DFT results

When the gas-phase ion-pair formation e⁻ + Bi(OtBu) → Bi⁻ + OtBu⁺ (rearranged) + e⁻ is calculated with CCSD(T)//ωB97X-D3(BJ) (remark: not checked against measurements), the reaction threshold energy from thermochemistry at 0 K is 7.16 eV. We ran B2GP-PLYP-D3(BJ)//ωB97X-D3(BJ) on the EI fragmentation SnH$_2$(OH$_2$) + e⁻ → [H$_2$O]⁺ + SnH$_2$ + 2e⁻ (gas phase) (remark: not checked against measurements) and found that its reaction threshold energy from thermochemistry at 0 K is 12.94 eV. We ran ωB97M-V//ωB97X-D3(BJ) on the gas-phase ion-pair formation e⁻ + GaCl2(OiPr) → GaCl2⁻ + OiPr⁺ (rearranged) + e⁻ (remark: not checked against measurements) and found that its reaction threshold energy from thermochemistry at 0 K is 6.14 eV. We ran CCSD(T)//ωB97X-D3(BJ) on dissociative electron ionisation of an isolated CF$_2$Cl$_2$ molecule into CFCl$_2$⁺, atomic fluorine and 2 outgoing electrons and found that its reaction threshold energy from thermochemistry at 0 K is 13.11 eV. When the gas-phase dissociative ionization e⁻ + In(O)Me → InO⁺ (as loosely held pieces) + CH3 + 2 e⁻ is calculated with r²SCAN-D4//ωB97X-D3(BJ) (remark: not checked against measurements), the reaction threshold energy from thermochemistry at 0 K is 11.28 eV. We ran B2GP-PLYP-D3(BJ)//ωB97X-D3(BJ) on the gas-phase ion-pair formation e⁻ + CoI(CO) → Co(CO)⁺ + I⁻ + e⁻ (remark: not checked against measurements) and found that its reaction threshold energy from thermochemistry at 0 K is 7.47 eV. When the gas-phase dissociative electron attachment e⁻ + MoCl4(NCMe) → MoCl4⁻ + MeCN (NCMe: acetonitrile) is calculated with r²SCAN-D4//ωB97X-D3(BJ) (remark: not checked against measurements), the reaction threshold energy from thermochemistry at 0 K is -1.71 eV. When dissociative electron attachment to gas-phase NbO(OH) forming OH⁻ and NbO is calculated with PBE0-D3(BJ)//ωB97X-D3(BJ) (remark: not checked against measurements), the reaction threshold energy from thermochemistry at 0 K is 2.92 eV.